We ran optB88-vdW//rev-vdW-DF2 on SiH2Cl(ads) → SiHCl(ads) + H(ads) on Si-terminated tetragonal MoSi2(112) (remark: the same calculation in rev-vdW-DF2 missed its lab check; no saddle, as the path falls straight to the products) and found that its ΔE_max of the proposed path vs. adsorbed reactant is 0.50 eV.
We ran rev-vdW-DF2 on the reaction MoCp(CO)(NO)* → Mo(CO)(NO)* + (Cp)* on Mo(110) (remark: this method missed its lab check; a much lower path may exist; an earlier saddle may be higher; no saddle, and the path may rise further) and found that its ΔE_max of the proposed path vs. adsorbed reactant is 1.93 eV.
When the reaction SiHF3* → SiF3* + H* on Ru(0001) is calculated with r²SCAN+rVV10//rev-vdW-DF2 (remark: the same calculation in rev-vdW-DF2 missed its lab check; it probably has a faster way to split; no saddle was found on the path), the ΔE_max of the proposed path vs. adsorbed reactant is 0.16 eV and the barrier along the proposed path, relative to the gas-phase reactant is -0.18 eV.
When the reaction BH2Cl* → BHCl* + H* on Rh(111) is calculated with rev-vdW-DF2 (remark: this method missed its lab check; no saddle was found on the path; further bonds break past the saddle; the top lies below the separated reactants or products), the ΔE_max of the proposed path vs. adsorbed reactant is 0.01 eV and the barrier along the proposed path, relative to the gas-phase reactant is -2.27 eV.